{"formula": "tetragonal Pd1 Ti2 Zn5", "sg": "I4/mmm, No. 139", "xc": "r²SCAN", "density of states at the Fermi level [per eV per atom]": 0.34}
{"formula": "monoclinic Ca3 Sn2 Zn4", "sg": "C2/m, No. 12", "xc": "r²SCAN", "density of states at the Fermi level [per eV per atom]": 0.30}
{"formula": "HfZr3Ni2", "sg": "Fmm2", "xc": "r²SCAN", "density of states at the Fermi level [per eV per atom]": 0.85}
{"formula": "trigonal Fe8 Nb1 W3", "sg": "P3m1, No. 156", "xc": "r²SCAN", "density of states at the Fermi level [per eV per atom]": 0.56}
{"formula": "monoclinic La6 P2 Se1 Te3", "sg": "C2/m, No. 12", "xc": "r2SCAN+rVV10", "density of states at the Fermi level [per eV per atom]": 0.39}
{"formula": "triclinic Se24 Ti13", "sg": "P-1, No. 2", "xc": "r²SCAN", "density of states at the Fermi level [per eV per atom]": 0.41}
{"formula": "monoclinic C1 Cr2 Ge2 Sc2", "sg": "C2/m, No. 12", "xc": "r²SCAN", "density of states at the Fermi level [per eV per atom]": 0.38}
{"formula": "monoclinic Ca2 Ir3 Si5", "sg": "C2/c, No. 15", "xc": "r²SCAN", "density of states at the Fermi level [per eV per atom]": 0.21}
{"formula": "orthorhombic As3 P1 Y4", "sg": "Cmmm, No. 65", "xc": "r²SCAN", "density of states at the Fermi level [per eV per atom]": 0.075}
{"formula": "tetragonal Nb1 Ru3", "sg": "I4/mmm, No. 139", "xc": "r²SCAN", "density of states at the Fermi level [per eV per atom]": 0.95}
{"formula": "BaAg2In2", "sg": "I4/mmm", "xc": "r²SCAN", "density of states at the Fermi level [per eV per atom]": 0.56}
{"formula": "trigonal In1 Ir1 O6 Rh1", "sg": "P-31c, No. 163", "xc": "r²SCAN", "density of states at the Fermi level [per eV per atom]": 0.21}
{"formula": "monoclinic Ir1 Mg13", "sg": "C2/m, No. 12", "xc": "r²SCAN", "density of states at the Fermi level [per eV per atom]": 0.31}
{"formula": "tetragonal Ge2 Ir1 Mg1 Sr1", "sg": "I-4m2, No. 119", "xc": "r²SCAN", "density of states at the Fermi level [per eV per atom]": 0.62}
{"formula": "monoclinic P2 Sc6 Se3 Zn1", "sg": "C2/m, No. 12", "xc": "r²SCAN", "density of states at the Fermi level [per eV per atom]": 0.35}
{"formula": "orthorhombic Au10 Pt2 Sr1", "sg": "Fmmm, No. 69", "xc": "r²SCAN", "density of states at the Fermi level [per eV per atom]": 0.27}
{"formula": "tetragonal As5 Cu4 Sc2", "sg": "I4/mmm, No. 139", "xc": "r²SCAN", "density of states at the Fermi level [per eV per atom]": 0.33}
{"formula": "tetragonal Ga6 Hf1 Zr1", "sg": "P4/mmm, No. 123", "xc": "r²SCAN", "density of states at the Fermi level [per eV per atom]": 0.40}
{"formula": "tetragonal Mg1 Sc2 Y1", "sg": "P4mm, No. 99", "xc": "r²SCAN", "density of states at the Fermi level [per eV per atom]": 0.91}
{"formula": "rhombohedral Ni1 Ru3 Y2", "sg": "R-3m, No. 166", "xc": "r²SCAN", "density of states at the Fermi level [per eV per atom]": 0.49}
{"formula": "trigonal Ti2S3 (dititanium trisulfide)", "sg": "P-31c, No. 163", "xc": "r²SCAN", "density of states at the Fermi level [per eV per atom]": 0.60}
{"formula": "monoclinic Cs1 In1 Sc1 Te3", "sg": "P21/m, No. 11", "xc": "r2SCAN+rVV10", "density of states at the Fermi level [per eV per atom]": 0.31}
{"formula": "monoclinic Ag3 Cl2 F3", "sg": "Cm, No. 8", "xc": "r²SCAN", "density of states at the Fermi level [per eV per atom]": 0.40}
{"formula": "orthorhombic Ni4 Sc3 Si4", "sg": "Immm, No. 71", "xc": "r²SCAN", "density of states at the Fermi level [per eV per atom]": 0.50}
{"formula": "orthorhombic B2 Ta1 W1", "sg": "Pmc21, No. 26", "xc": "r²SCAN", "density of states at the Fermi level [per eV per atom]": 0.36}
{"formula": "orthorhombic Co2 Sn1 Zr2", "sg": "Cmmm, No. 65", "xc": "r²SCAN", "density of states at the Fermi level [per eV per atom]": 0.65}
{"formula": "Ti2Ir2PdCuAl2", "sg": "P-4m2", "xc": "r²SCAN", "density of states at the Fermi level [per eV per atom]": 0.64}
{"formula": "NpRh2Si2", "sg": "I4/mmm", "xc": "r²SCAN", "density of states at the Fermi level [per eV per atom]": 0.54}
{"formula": "monoclinic Mn2 O7 Sr2 Y1", "sg": "P21/m, No. 11", "xc": "r2SCAN+U", "density of states at the Fermi level [per eV per atom]": 0.078}
{"formula": "TaFe4Sn", "sg": "F-43m", "xc": "r²SCAN", "density of states at the Fermi level [per eV per atom]": 0.24}
{"formula": "hexagonal P2 Ru1 Sc6", "sg": "P-62m, No. 189", "xc": "r²SCAN", "density of states at the Fermi level [per eV per atom]": 0.73}
{"formula": "monoclinic Sc5 Sn2", "sg": "C2/c, No. 15", "xc": "r²SCAN", "density of states at the Fermi level [per eV per atom]": 0.82}